SrPd2Bi2 (P2_1/m, #11)
functional: r²SCAN
electrical resistivity of a square nanowire 8 nm wide at 300 K (r2SCAN): 52.8 micro-ohm cm

Ba2Zn7F18 (P-1, #2)
functional: r²SCAN
ρ_calc: 5.23 g/cm3
energy above the convex hull of competing phases: -9 meV per atom
cohesion energy: 4.09 eV per atom

Ti2GaSi3 (Amm2, #38)
functional: r²SCAN
phonon-limited resistivity at 300 K along the most conductive direction (r2SCAN, with any spin-orbit correction): 11.19 micro-ohm cm

CaThN2 (R-3m, #166)
functional: r²SCANh
clamped-ion dielectric permittivity ε(∞): 6.43
lowest optical phonon frequency ω_opt(Γ): 126 cm^-1
frequency of the highest optical mode at the Γ point (LO–TO splitting included): 566 cm^-1

La3YO6 (R-3, #148)
functional: HSE
theoretical energy gap: 5.4 eV

RuMo2Se4 (P-1, #2)
functional: HSE
theoretical minimum vertical gap between the valence and conduction bands: 0.86 eV
experiment: RuMo2Se4 (Chevrel phase, R-3): band gap = 1.3 eV

CaNdAl3O7 (Cmm2, #35)
functional: r²SCAN, Reuss's bound at 300 K
r2SCAN-calculated K_Reuss at 300 K: 115.9 GPa

strontium hexafluorogermanate (SrGeF6) (R-3, #148)
functional: r²SCAN+rVV10
enthalpy of formation: -3.3 eV per atom

LiSi2N3 (Cmc2_1, #36)
functional: derived from the Bethe-Salpeter equation (on r²SCAN's bands, from G0W0's gap), with any spin-orbit correction
E_opt (lowest bright exciton, with any SOC correction): 7.15 eV

barium hexaboride (BaB6) (Pm-3m, #221), (111) surface plane
functional: r²SCAN
workfunction: 3.8 eV
experiment: BaB6 (Pm-3m): work function = 3.45 eV (Richardson work function, thermionic emission)

Ti2Ge (P-62m, #189)
functional: rev-vdW-DF2
enthalpy of formation: -0.6 eV per atom

MgZnS2 (P-4m2)
functional: an optimally tuned hybrid (PBE-based, with a spin-orbit correction)
offset of the lowest direct gap above the band gap, calculated with the optimally tuned hybrid: 0.00 eV

Sr2IrAl (R3m, #160)
functional: optB86b-vdW
total magnetic moment per atom: 0.0 Bohr magnetons per atom

Sc3SbSe2 (C2/c, #15)
functional: GGA-PBEsol
shear elastic modulus: 45 GPa
Young's modulus of elasticity: 114 GPa

indium monosulfide (InS) (P3m1, #156)
functional: r²SCAN with independent particles and HSE06's gap
spread of the absorption onset energy E_onset between polarisations: 0.07 eV
high-frequency dielectric constant ε∞ in the independent-particle approximation: 6.82
theoretical maximum solar cell efficiency for a film 500 nm thick: 6.9 %
absorption coefficient at 589 nm: 0.00 per μm

alpha'-strontium orthosilicate (Pnma, #62)
functional: DD-RSH-CAM with spin-orbit coupling
theoretical difference between the lowest direct and fundamental band gaps (E_dir − Eg) in DD-RSH-CAM: 0.00 eV

HfCo3Al2 (P-3m1, #164), (10-10) surface plane
functional: r²SCAN
surface energy: 2.6 J/m2

Sr2CaSi2N2 (P21/m)
functional: phonons alone in r²SCAN, at 300 K
r2SCAN electron mean free path at 300 K: 16.0 nm

BaAu2O4 (I41/a), gap: HSE06, wavelength: 532, pitch: 239, height: 266
functional: r²SCAN with the gap of HSE06, with independent particles
film RI at 532 nm: 2.45
optical constant k of the film at 532 nm: 0.00

Pb2La4Cl3 (P-3m1, #164)
functional: linear response in r²SCAN
electron-phonon coupling constant: 0.44

D03 triiron silicide, element: Fe
functional: r²SCAN
⁵⁷Fe IS range over all sites: 0.11 mm/s
QS of ⁵⁷Fe: 0.00 mm/s

Sr3P2O2S6 (P-3m1)
functional: HSE
total magnetic moment per atom: 0.0 Bohr magnetons per atom

Tm5Sb2 (Cmcm, #63)
functional: r²SCAN+rVV10
ρ_calc: 9.60 g/cm3
energy above the convex hull of competing phases: 26 meV per atom
electronic DOS g(EF): 0.82 per eV per atom

Mg3WN4 (Pmn21)
functional: HSE
theoretical minimum vertical gap between the valence and conduction bands: 4.98 eV
theoretical fundamental gap including spin–orbit effects: 4.81 eV

Ba2BiInSe5 (Cmc2_1, #36)
functional: r²SCAN+rVV10
compression modulus: 41 GPa

Hf3GaO (Cmcm, #63)
functional: r²SCAN, from the optical spectrum
Drude plasma energy ħω_p: 3.80 eV

RbScMo2O8 (P-3m1, #164)
functional: HSE06, with r²SCAN's spin-orbit correction
theoretical photodiode band gap: 5.18 eV

Sr3Ge2Sb4 (P2_1/c, #14)
functional: r²SCAN
clamped-ion dielectric permittivity ε(∞): 11.86

BaCaPd (P21/c)
functional: r²SCAN
ρ_calc: 4.61 g/cm3
energy above the convex hull of competing phases: 56 meV per atom
cohesion energy: 3.19 eV per atom
electronic DOS g(EF): 0.52 per eV per atom

Ta3GeC2 (P63/mmc)
functional: G₀W₀@r²SCAN
hot-electron lifetime at 2 eV (G0W0): 9.2 fs
G₀W₀ IMFP for 2 eV electrons: 4.0 nm
G₀W₀ IMFP for 5 eV electrons: 0.8 nm
hot-hole lifetime at 2 eV (G0W0): 8.7 fs
hot-hole inelastic mean free path λh at 2 eV from one-shot GW: 4.94 nm

alpha-Ta3P
functional: r²SCAN
bandwidth of hyperbolic dispersion: 0.00 eV
chroma in the L*a*b* color space: 2
L*: 78
CIELAB a*: 0.00
b* component in CIE L*a*b* color space: 2.4
lowest of the three principal plasma energies: 2.19 eV

CaSc2Te4 (C2/m)
functional: r²SCAN+rVV10
ρ_calc: 4.87 g/cm3
energy above the convex hull of competing phases: 10 meV per atom
cohesion energy: 4.52 eV per atom